Formula; Symmetry; Functional; n(Pd 4d) per atom summed over filled states; Occupied Pd 4d band center relative to the Fermi level [eV]; n(Al 3p) per atom summed over filled states; Occupied Al 3p band center relative to the Fermi level [eV]
MgPd5Al6; Cmmm; r2SCAN; 9.4; -4.22; 2.3; -4.20